gaseous Ge(NH2)3, name: triamidogermanium by G0W0@ωB97X-D3(BJ)//ωB97X-D3(BJ) (remark: not checked against measurements) => binding energy of the occupied level numbered 7 from the HOMO, degenerate sets counted once 16.2 eV, binding energy of the occupied level numbered 8 from the HOMO, degenerate sets counted once 16.4 eV, binding energy of the occupied level numbered 9 from the HOMO, degenerate sets counted once 17.3 eV, binding energy of the occupied level numbered 10 from the HOMO, degenerate sets counted once 26.0 eV, binding energy of the occupied level numbered 11 from the HOMO, degenerate sets counted once 26.8 eV